{"formula": "Al6N5P", "sg": "P31m, No. 157", "case": "+2.4% (0001) biaxial strain", "xc": "HSE06+BSE", "refractive index at 589 nm with excitons": 2.456}
{"formula": "hafnium platinum silicide HfPtSi", "sg": "F-43m, No. 216", "xc": "HSE06+BSE", "refractive index at 589 nm with excitons": 4.536}
{"formula": "Ag3GaP2O8", "sg": "C2/m", "xc": "HSE06+BSE", "refractive index at 589 nm with excitons": 1.983}
{"formula": "Be6S5O", "sg": "P31m, No. 157", "xc": "HSE06+BSE", "refractive index at 589 nm with excitons": 2.426}
{"formula": "GaAl4N5", "sg": "I4/m", "case": "+1.5% uniaxial strain along [001], other dimensions held", "xc": "G0W0+BSE", "refractive index at 589 nm with excitons": 2.348}
{"formula": "Rb2MgSiSe4", "sg": "I-42m", "case": "on the lattice of Rb2MgSiS4", "xc": "HSE06+BSE", "refractive index at 589 nm with excitons": 2.477}
{"formula": "ZnGeO3", "sg": "C2/c, No. 15", "xc": "G0W0+BSE", "refractive index at 589 nm with excitons": 1.898}
{"formula": "calcium cadmium oxide Ca2CdO3", "sg": "P-3m1, No. 164", "xc": "HSE06+BSE", "refractive index at 589 nm with excitons": 2.161}
{"formula": "barium magnesium hydride BaMg2H6", "sg": "P4/mmm, No. 123", "xc": "HSE06+BSE", "refractive index at 589 nm with excitons": 2.121}
{"formula": "scandium lutetium oxide ScLuO3", "sg": "P-6m2, No. 187", "xc": "HSE06+BSE", "refractive index at 589 nm with excitons": 2.010}
{"formula": "ZrNH", "sg": "F-43m", "xc": "HSE06+BSE", "refractive index at 589 nm with excitons": 3.677}
{"formula": "barium hafnium zirconium oxide Ba3HfZr2O9", "sg": "P-3m1, No. 164", "case": "under +1.12% shear between [0001] and [11-20]", "xc": "G0W0+BSE", "refractive index at 589 nm with excitons": 2.199}
{"formula": "magnesium zinc oxide Mg2ZnO3", "sg": "Cmc2_1, No. 36", "xc": "HSE06+BSE", "refractive index at 589 nm with excitons": 1.867}
{"formula": "β-GaS", "sg": "P6_3/mmc, No. 194", "case": "uniaxial strain ε = +2.25% along [0001]", "xc": "HSE06+BSE", "refractive index at 589 nm with excitons": 2.731, "expt.": "unstrained GaS (P63/mmc): refractive index = 2.715 (at 633 nm)"}
{"formula": "Sr2ScO3Cl", "sg": "P4/nmm", "case": "+3% uniaxial strain along [110]", "xc": "HSE06+BSE", "refractive index at 589 nm with excitons": 2.020}
{"formula": "magnesium cadmium aluminum oxide MgCdAl4O8", "sg": "F-43m, No. 216", "xc": "HSE06+BSE", "refractive index at 589 nm with excitons": 1.864}
{"formula": "magnesium zinc oxide Mg3ZnO4", "sg": "Pm-3m, No. 221", "case": "pressurized to 20 GPa", "xc": "HSE06+BSE", "refractive index at 589 nm with excitons": 1.821}
{"formula": "CuCNSe", "sg": "R3m, No. 160", "xc": "HSE06+BSE", "refractive index at 589 nm with excitons": 2.419}
{"formula": "barium lead fluoride BaPb3F8", "sg": "Pm-3m, No. 221", "xc": "HSE06+BSE", "refractive index at 589 nm with excitons": 1.942}
{"formula": "ScGa2AlN4", "sg": "P-42m", "case": "-2.4% biaxial strain in the (100) plane, other dimensions held", "xc": "HSE06+BSE", "refractive index at 589 nm with excitons": 2.512}
{"formula": "zinc-blende AlN", "xc": "G0W0+BSE", "refractive index at 589 nm with excitons": 2.071, "expt.": "AlN (P63mc): refractive index = 2.15 (infrared)"}
{"formula": "gallium aluminum nitride GaAl3N4", "sg": "P-4m2, No. 115", "xc": "G0W0+BSE", "refractive index at 589 nm with excitons": 2.237}
{"formula": "ilmenite-type MgGeO3", "sg": "R-3, No. 148", "case": "uniaxial strain ε = +1% along [0001]", "xc": "HSE06+BSE", "refractive index at 589 nm with excitons": 1.910, "expt.": "unstrained MgGeO3 (phase not stated): refractive index = 1.755 (at 589 nm, middle principal value)"}
{"formula": "chalcopyrite AgAlS2", "xc": "HSE06+BSE", "refractive index at 589 nm with excitons": 2.513, "expt.": "refractive index = 2.3 (chalcopyrite)"}